Calculated properties

Cr(BF4)2 (C2/c, #15) / r²SCAN+U / average on-site plus induced spin moment μ_s per Cr: 4 μ_B
Gd5Ru2O12 (C2/m, #12) / r2SCAN / average on-site plus induced spin moment μ_s per Ru: 2.5 μ_B
InCr3Se3 (P6_3/m, #176) / r2SCAN / average on-site plus induced spin moment μ_s per Cr: 3.53 μ_B
BiCr2TaO8 (Cmmm) / r²SCAN+U / average on-site plus induced spin moment μ_s per Cr: 3 μ_B